DFT results

When interstitial C near the polar-face SiO2/4H-SiC interfaces, model 3 (0.6 Å into the amorphous SiO2 from interface 2, the C face, (000-1), of 4H-SiC against SiO2, bonded to 1 C + 1 O at charge +2, bonded to 1 C + 1 H + 1 O + 1 Si at charge -2) is calculated with HISS (remark: one site in one model; includes a wider rearrangement of the stack; the same calculation in HSE06 missed its lab check), the thermodynamic charge-state transition energy (+2/0) measured from the valence band top of 4H-SiC is 0.83 eV. We ran r2SCAN+rVV10 on a bilayer of GaSe-type GaInSe2 (Se-Ga-In-Se from the bottom) in AbbA BaaB stacking (sites lettered from the bottom, anions in capitals) (remark: rough, as the fitted sliding curve is poor) and found that its ω_shear (rigid layers) is 12.1 1/cm. When the Si-Si bond oxidation step with ClO⁻(aq) for Si(OH)2-Si on a (100)-like edge of a ten-atom cage cluster cut from bulk Si and terminated with H (3 further explicit waters, etchant at 1 mol/L, an alternative to the lowest path found, multistep oxidation) is calculated with ωB97M-V/C-PCM//B3LYP-D4 (remark: this method missed its lab check; only the oxidant's O transfer was searched, and its Cl transfer may be much faster), the maximum Gibbs energy rise from the reactants or any minimum to a later transition state at 25 °C is 42.3 kJ/mol. We ran ωB97M-V//ωB97X-D3(BJ) on Cl + IrH(CO)4 → HCl + Ir(CO)4 (abstraction, gas phase) (remark: this method missed its lab check on activation energies; strong spin-orbit coupling is left out) and found that its enthalpic barrier at 298 K from infinitely separated reactants along the doublet reaction path is -44.4 kJ/mol. We ran HSE06 on r2SCAN+rVV10 geometries on La-doped antipolar orthorhombic Pbca HfO2 with 12.5% La on the cation sites and 3.12% charge-compensating O vacancies on the O sites (clamped to the polar phase's (001) plane at -2% biaxial strain, in its own lowest orientation, one quasi-random Hf28La4O62 cell) (remark: not checked against measurements) and found that its computed band gap (counting any defect levels) is 5.48 eV. We ran r2SCAN on a Ga atom (neighbours O at 1.88, 1.89, 1.90, 2.04 and 2.09 Å; nearest metal In at 3.13 Å; 2.39 Å from the defect) at interstitial H (charge +1; as a hydroxyl; nearest metals Zn at 2.3 Å, Ga at 2.4 Å, In at 2.6 Å, Ga at 3.0 Å and In at 3.0 Å) in amorphous 3:2:1 indium-gallium-zinc oxide (remark: not checked against measurements; a learned potential made the glass; without the cell's charged background, about 0.2 eV higher per unit of positive charge; with the core hole its sign may differ) and found that its Ga 1s XPS binding energy shift (initial-state approximation) referenced to the mean of all Ga sites in the defect-free film is 0.21 eV and its initial-state chemical shift of the Ga 1s XPS binding energy from the same atom's defect-free value is 0.38 eV. We ran TASK on r2SCAN geometries on Ti-doped Ge (Fd-3m, 3.12 at.% substitutional Ti, 1.4×10²¹ cm⁻³) (periodic array of neutral dopants, at the undoped r2SCAN lattice, no spin-orbit coupling, conduction band edge taken at L) (remark: not checked against measurements) and found that its number of mobile carriers per dopant in the bands of the host is 0.00. When Al on Zr's site next to N on O's site in HfZrO4 [Pc] (polar orthorhombic phase, Hf and Zr in alternate (001) planes, charge -1, spin 1/2, on the O site with 1 Hf and 2 Zr at a mean 2.11 Å, about C1 symmetry, nucleus: Al with 5 O at 1.92 to 2.06 Å and 1 N at 1.97 Å, part of the defect, 1.97 Å from the atom with the most spin) is calculated with HSE06 (remark: the isotropic part lacks core polarization), the isotropic ²⁷Al HFCC is -36.6 MHz and the ²⁷Al anisotropic hyperfine constant b (A∥ = a + 2b) is 0.87 MHz.